Calculated properties

a regular Si-O bond near the interface of amorphous SiO2 on amorphous InGaZnO4, 0.4 Å into the amorphous InGaZnO4 from interface 1, total charge 0, reaction: among the atoms of Si-O + a free H atom, a step that breaks In-O, In-O and Zn-O and forms In-O, Zn-O, Zn-O and O-H
functional: RPBE
remark: one path at one site in one model; not checked against measurements
energy of the initial state relative to the neutral site alone and a free H atom: 0.70 eV

missing O atom near the interface of a Si4O5N2 film on Si(001), 4.7 Å into the amorphous Si4O5N2 from interface 1, total charge 0, reaction: among the atoms of Si-Si + a free H atom, a step that forms Si-H
functional: r²SCAN+rVV10
remark: one path at one site in one model; the start was held apart, and is no minimum; not checked against measurements
energy of the initial state relative to the neutral site alone and a free H atom: -0.21 eV